DFT results

PBEsol predicts that Mo5Ge3C (P63/mcm, no. 193) (r2SCAN lattice parameters and atomic positions) has an average carrier speed at the Fermi level of 2.90 ×10⁵ m/s.

rev-vdW-DF2 gives the reaction Al(iPr-amd)(C2H5)2* → Al(C2H5)2* + iPr-amd* on Al-terminated θ-CuAl2(001) (iPr-amd: N,N'-diisopropylacetamidinate) (remark: this method missed its lab check; the saddle has no imaginary mode on a rigid slab; DFT didn't follow the whole path) an activation energy (Ea) relative to the adsorbed reactant state of 0.72 eV and a transition-state energy referenced to the vapour-phase reactant of -0.29 eV.